DFT results

DD-RSH-CAM predicts that Na on the Ga site (Na_{Ga}) in Ga3AlP4 (P-43m, #215) (ordered alloy) has a photoluminescence linewidth at 300 K for recombination of a conduction-band electron with the defect in charge state -1 of 0.33 eV.

DD-RSH-CAM gives Nb on Ga's site in luzonite Ga3AlAs4 (P-43m) (an ordered alloy) a photoluminescence linewidth at 300 K for recombination of a conduction-band electron with the defect in charge state +1 of 0.21 eV.

DD-RSH-CAM predicts that Cu on the Al site (Cu_{Al}) in GaAl3P4 (P-43m, #215) (ordered alloy) (remark: this method missed its lab check on levels) has a photoluminescence linewidth at 300 K for recombination of a conduction-band electron with the defect in charge state -1 of 0.23 eV.